Computed values

Formula & Symmetry & Case & Functional & Remark & net spin moment [Bohr magnetons per atom] & expt. \\
\hline
L10 NiFe & P4/mmm & (110) surface, 10.7 Å film & PBE & - & 1.70 & - \\
intermetallic Fe2Co3 & I4/mmm, tetragonal & (001) surface, 14.2 Å film & PW91 & - & 2.14 & - \\
2H-BaMnO3 & P63/mmc, hexagonal & (11-20) surface, 5.8 Å film & PBEsol & not the ground state & 0.60 & - \\
TiCrTa2O8 (titanium chromium tantalum oxide) & Imm2, orthorhombic & - & HSE06 & - & 0.33 & - \\
TiBiRu2O6 (titanium bismuth ruthenium oxide) & R3, rhombohedral & - & PBE & - & 0.10 & - \\
TiVSi4 (titanium vanadium silicide) & P2/c, monoclinic & (001) surface, 6.1 Å film & PBE & - & 0.15 & - \\
intermetallic Ni2Cu3 & Immm, orthorhombic & - & PBE & - & 0.08 & - \\
Fe6AlAsN2 & I-42m, tetragonal & (100) surface, 10.4 Å film & r²SCAN & - & 1.33 & - \\
VCrP2Se8 & C2 & - & rVV10 & - & 0.40 & - \\
intermetallic MnZn & Pm-3m, cubic & (110) surface, 4.2 Å film & LDA & - & 1.72 & - \\
MgFeB4 (magnesium iron boride) & P6/mmm, hexagonal & (11-20) surface, 7.5 Å film & PBE & - & 0.14 & - \\
OsFe3B4 (osmium iron boride) & Pm, monoclinic & - & PBEsol & - & 0.55 & - \\
A-Gd2O3 & - & (0001) surface, 11.5 Å film & r²SCAN & - & 2.80 & - \\
intermetallic NiCu & - & (100)-oriented film, about 8 Å thick ({111} on the underlying cubic axes), with Fe for the outermost Cu & PBEsol & doubtful & 0.97 & - \\
intermetallic FeCo & Pm-3m, cubic & - & PBE & - & 2.19 & saturation moment per atom = 2.35 μB (CsCl type (B2), atomically ordered) \\
Ba2PrSbO6 & Fm-3m, cubic & - & revTPSS & - & 0.20 & - \\
PtCrSb2 (platinum chromium antimonide) & P-3m1, trigonal & (10-10) surface, 7.1 Å film & PBEsol & - & 0.80 & - \\
Li4MnVCo2P4 & I-42m, tetragonal & - & revPBE & - & 0.18 & - \\
intermetallic TiAu & - & (110)-oriented film, about 7 Å thick, with Pt for the outermost Au & LDA & - & 0.11 & - \\
CoSi (cobalt silicide) & - & (110)-oriented film, about 10 Å thick, with Ir for the outermost Co & WC & - & 0.17 & - \\
FeCo4 & C2/m & (100) surface, 3.6 Å film & PBEsol & - & 1.94 & - \\
intermetallic Co4Pd3 & C2/m, monoclinic & (100) surface, 15.6 Å film & optB86b-vdW & - & 1.15 & - \\
TiIrO3 (titanium iridium oxide) & R3c, rhombohedral & - & LDA & - & 0.00 & - \\
SbVSe4 & P2/m, monoclinic & 2D sheet, 1 layer & LDA & - & 0.00 & - \\